DFT results

## aluminum nitride, oxygen on the nitrogen site complexed with sulfur on the nitrogen site, charge +1, spin 1/2, about C1 symmetry, nucleus: Al with 3 N at 1.88 to 1.91 Å and 1 O at 2.04 Å, 2.69 Å from the atom with the most spin
r2SCAN on HSE06 geometries results
remark: this charge is never the stable one; the isotropic part lacks core polarization
isotropic ²⁷Al hyperfine coupling a: 115 MHz
axial ²⁷Al hyperfine coupling b (A∥ = a + 2b): 16.1 MHz